DFT results

gaseous WF5(OH)⁺ (doublet, cation of: pentafluoro(hydroxo)tungsten) was studied in ωB97X-D3(BJ), where its Hirshfeld atomic charge of W equals 1.12 e, its algebraically smallest Hirshfeld charge of an individual fluorine atom equals -0.10 e, its maximum Hirshfeld partial charge among the F atoms equals -0.04 e, its total Hirshfeld charge on the hydroxido ligand equals 0.32 e, its spin population (Hirshfeld) of the tungsten atom equals 0.01 and its least positive Hirshfeld spin population of any fluorine atom equals 0.00. Within ωB97X-D3(BJ), gaseous WOCl4(AsH3)⁻ (doublet, anion of: (arsine)tetrachlorooxotungsten) is found to have a Hirshfeld atomic charge of W of 0.42 e, a Hirshfeld atomic charge of O of -0.32 e, a net charge on each Cl atom from Hirshfeld population analysis of -0.29 e, a Hirshfeld charge on the arsine ligand of 0.05 e, a spin population (Hirshfeld) of the tungsten atom of 0.82 and a spin population (Hirshfeld) of the oxygen atom of -0.04. Within ωB97X-D3(BJ), gaseous WCl5(NCO) (name: pentachloro(isocyanato)tungsten) is found to have a Hirshfeld atomic charge of W of 0.63 e, a net charge on each Cl atom from Hirshfeld population analysis of -0.11 e and a Hirshfeld charge on the isocyanato ligand of -0.11 e. gaseous WO2(NMe2)⁺ (singlet, cation of: (dimethylamido)dioxotungsten) was studied in ωB97X-D3(BJ), where its Hirshfeld atomic charge of W equals 1.17 e, its net charge on each O atom from Hirshfeld population analysis equals -0.24 e and its Hirshfeld charge of the dimethylamido group equals 0.31 e. gaseous WCl⁻ (quintet, anion of: tungsten monochloride) was studied in ωB97X-D3(BJ), where its Hirshfeld atomic charge of W equals -0.60 e, its Hirshfeld atomic charge of Cl equals -0.40 e, its spin population (Hirshfeld) of the tungsten atom equals 3.88 and its spin population (Hirshfeld) of the chlorine atom equals 0.12. Within ωB97X-D3(BJ), gaseous W(O)Me2⁺ (doublet, cation of: dimethyloxotungsten) is found to have a Hirshfeld atomic charge of W of 0.98 e, a Hirshfeld atomic charge of O of -0.18 e, a sum of Hirshfeld atomic charges within each CH3 ligand of 0.10 e, a spin population (Hirshfeld) of the tungsten atom of 0.97, a spin population (Hirshfeld) of the oxygen atom of -0.02 and a Hirshfeld spin population of each methyl group bound to the central atom of 0.02. gaseous WSCl⁺ (triplet, cation of: chlorosulfidotungsten) was studied in ωB97X-D3(BJ), where its Hirshfeld atomic charge of W equals 0.83 e, its Hirshfeld atomic charge of S equals 0.12 e, its Hirshfeld atomic charge of Cl equals 0.05 e, its spin population (Hirshfeld) of the tungsten atom equals 2.05, its spin population (Hirshfeld) of the sulfur atom equals -0.14 and its spin population (Hirshfeld) of the chlorine atom equals 0.09. gaseous WF3(OH)⁺ (doublet, cation of: trifluoro(hydroxo)tungsten) was studied in ωB97X-D3(BJ), where its Hirshfeld atomic charge of W equals 1.19 e, its net charge on each F atom from Hirshfeld population analysis equals -0.09 e, its total Hirshfeld charge on the hydroxido ligand equals 0.09 e, its spin population (Hirshfeld) of the tungsten atom equals 0.81, its Hirshfeld N$_{α}$ − N$_{β}$ for each F atom equals 0.04 and its Hirshfeld spin on the coordinated OH group equals 0.05. Within ωB97X-D3(BJ), gaseous WCl5(SH)⁺ (doublet, cation of: pentachloro(sulfanyl)tungsten) is found to have a Hirshfeld atomic charge of W of 0.57 e, an algebraically smallest Hirshfeld charge of an individual chlorine atom of -0.01 e, a maximum Hirshfeld partial charge among the Cl atoms of 0.09 e, a total Hirshfeld charge of the mercapto group of 0.29 e, a spin population (Hirshfeld) of the tungsten atom of 0.01 and a least positive Hirshfeld spin population of any chlorine atom of -0.01. Within ωB97X-D3(BJ), gaseous WO2(OMe)2⁻ (doublet, anion of: dimethoxodioxotungsten) is found to have a Hirshfeld atomic charge of W of 0.61 e, a net Hirshfeld charge on each monatomic O ligand of the central W of -0.49 e, an algebraically smallest sum of Hirshfeld atomic charges over one CH₃O ligand of -0.34 e, a max. Hirshfeld charge per OMe ligand of -0.29 e, a spin population (Hirshfeld) of the tungsten atom of 0.82 and a Hirshfeld spin population on each terminal O atom bonded to the central W of 0.01. Within ωB97X-D3(BJ), gaseous WF5⁺ (singlet, cation of: tungsten pentafluoride) is found to have a Hirshfeld atomic charge of W of 1.29 e, an algebraically smallest Hirshfeld charge of an individual fluorine atom of -0.08 e and a maximum Hirshfeld partial charge among the F atoms of -0.04 e. Within ωB97X-D3(BJ), gaseous WCl5(OiPr)⁻ (doublet, anion of: pentachloro(isopropoxo)tungsten) is found to have a Hirshfeld atomic charge of W of 0.49 e, an algebraically smallest Hirshfeld charge of an individual chlorine atom of -0.29 e, a maximum Hirshfeld partial charge among the Cl atoms of -0.24 e, a Hirshfeld charge of the isopropoxy group of -0.12 e, a spin population (Hirshfeld) of the tungsten atom of 0.78 and a least positive Hirshfeld spin population of any chlorine atom of 0.00.